Calculated properties

AlInO₄Zn [R3m]
functional: PBEsol+U
mean atomic volume: 11.2 Å3/atom

AlLu₃O₆ [Pm]
functional: PBEsol
formation energy from the elements: -3.18 eV per atom

MnS₅Zn₄ [P3m1], -2.4% biaxial strain in the (11-20) plane
functional: PBE
mean atomic volume: 20.1 Å3/atom

ordered Sc₀.₅Ga₀.₅N [P4/mmm], on the lattice of ScInN2
functional: PBEsol
bulk modulus B: 112 GPa